First-principles data

interstitial O atom close to the interface between SiO2 and 4H-SiC(11-20), 1.0 Å from interface 2 in a-SiO2, bonded to 2 Si for q = +2 and to 2 Si for q = -2 by DFT-HSE06 (remark: one site in one model; one charge is only metastable; its rebonding leaves an atom further out short of a bond; this method missed its lab check) -> thermodynamic charge-state transition energy (0/-1) measured from the valence band top of 4H-SiC 3.18 eV, EC − ε(0/-1) of 4H-SiC -0.05 eV, (0/-1) charge transition level above the VBM of amorphous SiO2 5.31 eV, separation between the amorphous SiO2 conduction-band edge and the 0/-1 trap level, EC − Et 2.16 eV